hexagonal CaIr2Al9 intermetallic (P6/mmm) by optB86b-vdW -> near-Fermi-level density of states (DOS, window half-width ≈ 0.4 eV) 0.204 states/eV per atom
cubic MgLaCuZn intermetallic (F-43m), silver atom occupying a magnesium lattice site (AgMg), 1 in 8 by N12 -> near-Fermi-level density of states (DOS, window half-width ≈ 0.4 eV) 0.612 states/eV per atom
cubic calcium copper oxide (CaCu6O8) (Fm-3m) by LDA -> near-Fermi-level density of states (DOS, window half-width ≈ 0.4 eV) 0.493 states/eV per atom
orthorhombic Ca2Pt2SiGe5 (Amm2) by PBEsol -> near-Fermi-level density of states (DOS, window half-width ≈ 0.4 eV) 0.314 states/eV per atom
trigonal yttrium platinum boride (YPt6B2) (P-31m) by HISS -> near-Fermi-level density of states (DOS, window half-width ≈ 0.4 eV) 0.245 states/eV per atom
orthorhombic Fe3RuCoNi2 intermetallic (Amm2) by PBEsol -> near-Fermi-level density of states (DOS, window half-width ≈ 0.4 eV) 1.250 states/eV per atom, spin polarization near the Fermi level -21.15 %, highest spin moment of any atom 2.653 Bohr magnetons
monoclinic yttrium iron carbide (Y2FeC2) (C2/m) by r2SCAN+rVV10 -> near-Fermi-level density of states (DOS, window half-width ≈ 0.4 eV) 0.476 states/eV per atom, spin polarization near the Fermi level -22.44 %, highest spin moment of any atom 1.914 Bohr magnetons
trigonal Hf3ZrC2Sn2 (P3m1), neutral zirconium-on-hafnium antisite defect (ZrHf) (site 2 of 3), 32-atom cell by optPBE-vdW -> near-Fermi-level density of states (DOS, window half-width ≈ 0.4 eV) 0.372 states/eV per atom
tetragonal Sc12ZrIn3 intermetallic (P4/mmm), zinc atom occupying an indium lattice site (ZnIn) (site 2 of 2), 1 in 6 by HSE06 -> near-Fermi-level density of states (DOS, window half-width ≈ 0.4 eV) 1.008 states/eV per atom
HfTiAsP (P63mc) by HSE06 -> near-Fermi-level density of states (DOS, window half-width ≈ 0.4 eV) 0.248 states/eV per atom
Ti3NbGe5Si3 (P2) by optB88-vdW -> near-Fermi-level density of states (DOS, window half-width ≈ 0.4 eV) 0.325 states/eV per atom
Sc5InAl2 (I4/mcm), Ti substituting for Sc (6-fold site), 1 in 20 by rev-vdW-DF2 -> near-Fermi-level density of states (DOS, window half-width ≈ 0.4 eV) 1.101 states/eV per atom
monoclinic BaCa2Mg9 intermetallic (C2/m), cadmium atom occupying a magnesium lattice site (CdMg) (site 2 of 3), 1 in 27 by PBEsol -> near-Fermi-level density of states (DOS, window half-width ≈ 0.4 eV) 0.640 states/eV per atom
tetragonal Ca2Rh4InGa3 intermetallic (P-4m2), neutral indium-on-rhodium antisite defect (InRh) (site 1 of 3), 30-atom cell by N12 -> near-Fermi-level density of states (DOS, window half-width ≈ 0.4 eV) 0.469 states/eV per atom
AlB2-type vanadium diboride (P6/mmm), tungsten atom occupying a vanadium lattice site (W_V), 1 in 8 by LDA -> near-Fermi-level density of states (DOS, window half-width ≈ 0.4 eV) 0.406 states/eV per atom
orthorhombic hafnium zirconium titanium silicide (HfZr2TiSi8) (Amm2), tantalum atom occupying a zirconium lattice site (TaZr), 25% Ta by r²SCAN -> near-Fermi-level density of states (DOS, window half-width ≈ 0.4 eV) 0.307 states/eV per atom
monoclinic Ta4WC2N3 (Cm), neutral tantalum-site vacancy (VTa) (next to 4 C and 2 N), 30-atom cell by r²SCAN -> near-Fermi-level density of states (DOS, window half-width ≈ 0.4 eV) 0.318 states/eV per atom
tetragonal hafnium germanide (Hf3Ge2) (P4/mbm), bismuth atom occupying a hafnium lattice site (BiHf) (4-fold site), 1 in 18 by HSE06 -> near-Fermi-level density of states (DOS, window half-width ≈ 0.4 eV) 0.428 states/eV per atom
trigonal Y3IrAl3SnGe (P3) by r2SCAN+SOC -> near-Fermi-level density of states (DOS, window half-width ≈ 0.4 eV) 0.277 states/eV per atom
orthorhombic neptunium gold germanide (NpAu2Ge2) (Fmmm) by PBEsol+SOC (remark: not the ground state) -> near-Fermi-level density of states (DOS, window half-width ≈ 0.4 eV) 1.364 states/eV per atom, highest spin moment of any atom 3.507 Bohr magnetons, magnitude of the largest atomic orbital magnetic moment 3.789 Bohr magnetons
Mo5Pt4 (I4/mmm), neutral Mo vacancy (next to 6 Mo and 6 Pt), 27-atom cell by SG4 -> near-Fermi-level density of states (DOS, window half-width ≈ 0.4 eV) 0.886 states/eV per atom
tetragonal Y4AsSe3 (I4/mmm) by r²SCAN -> near-Fermi-level density of states (DOS, window half-width ≈ 0.4 eV) 0.408 states/eV per atom
trigonal barium gallium antimonide (Ba6GaSb2) (P31m), neutral boron interstitial (B_i), 27-atom cell by PBEsol -> near-Fermi-level density of states (DOS, window half-width ≈ 0.4 eV) 0.793 states/eV per atom
Hf4C2AsTe (P-6m2), N substituting for C, 1 in 8 by optPBE-vdW -> near-Fermi-level density of states (DOS, window half-width ≈ 0.4 eV) 0.294 states/eV per atom